First-principles data

According to DFT-PBEsol, a neutral V_Ca center (8-fold site) in CaGe2 (P-3m1) (36-atom cell, Ge-rich) has an energy of formation of 1.13 eV.

At the r2SCAN+SOC level, a neutral Cd-on-Cu antisite in Cu2CdGeS2Te2 (Fmm2) (32-atom cell, from the pure elements) (remark: doubtful: it includes the strain energy of another functional's geometry) shows an energy of formation of 0.26 eV.

At the TM level, a neutral V_Ag center (site 1 of 2) in BiAg6Mg (P-6m2) (24-atom cell, from the pure elements) (remark: doubtful: it includes the strain energy of another functional's geometry) shows an energy of formation of 0.81 eV.

At the DFT-PBEsol level, a neutral Vac_O center (site 2 of 3) in V2HfSrO8 (P-1) (36-atom cell, from the pure elements) shows an energy of formation of 5.11 eV.

At the r2SCAN+SOC level, a neutral V_Mo center (8-fold site) in MoWSTe3 (Pm) (24-atom cell, from the pure elements) (remark: doubtful: it includes the strain energy of another functional's geometry) shows an energy of formation of 2.38 eV.

At the DFT-PBEsol level, a neutral V_Sn center (4-fold site) in Sn2Ge3SiN8 (R3m) (28-atom cell, from the pure elements) shows an energy of formation of 7.88 eV.

At the MACE-MPA-0 (machine-learned potential) level, a neutral Li_i center in GaTl2LiF6 (P-3m1) (30-atom cell, from the pure elements) shows an energy of formation of -1.56 eV.

According to DFT-PBEsol, a neutral Mo_Ta center (site 2 of 2) in Mo5Ta3 (Cmmm) (32-atom cell, Mo-rich) has an energy of formation of -0.12 eV.

At the r2SCAN+D4 level, a neutral As vacancy (site 3 of 4) in Al4B3P3As4 (R3m) (56-atom cell, from the pure elements) (remark: doubtful: it includes the strain energy of another functional's geometry) shows an energy of formation of 2.83 eV.

According to r2SCAN+D3(BJ)-ATM, a neutral Pt_i center in GaPt12Y3 (P4/mmm) (32-atom cell, from the pure elements) has an energy of formation of 3.63 eV.

According to DFT-PBEsol, a neutral Pd_Se center in padmaite (BiPdSe) (24-atom cell, from the pure elements) has an energy of formation of 1.41 eV.

At the DFT-HSE06 level, a neutral H_i center in NiAs-type AlP (P63/mmc) (48-atom cell, P-rich) (remark: doubtful: it includes the strain energy of another functional's geometry) shows an energy of formation of 0.81 eV.

At the SevenNet-0 (machine-learned potential) level, a neutral V_N center (site 3 of 3) in GaInScN3 (C2) (36-atom cell, from the pure elements) shows an energy of formation of 2.30 eV.

According to SevenNet-0 (machine-learned potential), a neutral V_Sc center (6-fold site) in CuSc5S8 (F-43m) (28-atom cell, from the pure elements) has an energy of formation of 7.07 eV.

According to DFT-HSE06, a neutral O_i center in Pt3SrSi2 (P63/mmc) (36-atom cell, from the pure elements) (remark: doubtful: it includes the strain energy of another functional's geometry) has an energy of formation of -3.00 eV.

According to DFT-PBEsol, a neutral Fe_Sb center in CoFeTi2Sb2 (P-4m2) (24-atom cell, from the pure elements) has an energy of formation of 2.39 eV.

At the r2SCAN+SOC level, a neutral Ag_Zn center in AlZnAg2Sc4 (R-3m) (32-atom cell, from the pure elements) shows an energy of formation of 0.19 eV.

According to DFT-r2SCAN, a neutral V_Ge center (next to 3 Au) in Au5Ba4Ge3 (Cm) (36-atom cell, from the pure elements) has an energy of formation of 1.19 eV.

At the r2SCAN+D3(BJ) level, a neutral In_Te center in Ga3InTeSe3 (P3m1) (32-atom cell, from the pure elements) (remark: doubtful) shows an energy of formation of 2.46 eV.

At the DFT-PBEsol level, a neutral V_As center (site 3 of 3) in NiCu3Ca2As4 (P-4m2) (30-atom cell, from the pure elements) shows an energy of formation of 3.15 eV.

At the DFT-r2SCAN level, a neutral V_Zn center in InZnRhZr (F-43m) (32-atom cell, from the pure elements) shows an energy of formation of 0.29 eV.

According to DFT-HSE06, a neutral V_Sr center in SnPt3Sr2 (R-3m) (24-atom cell, from the pure elements) (remark: doubtful: it includes the strain energy of another functional's geometry) has an energy of formation of 1.39 eV.

According to DFT-PBEsol, a neutral Au_Zn center (5-fold site) in GaZn3Au4Ba2 (P-4m2) (30-atom cell, from the pure elements) has an energy of formation of 0.03 eV.

According to DFT-PBEsol, a neutral V_Ag center (site 5 of 5) in Sn3GaAg12 (P4/mmm) (32-atom cell, from the pure elements) (remark: doubtful) has an energy of formation of 0.58 eV.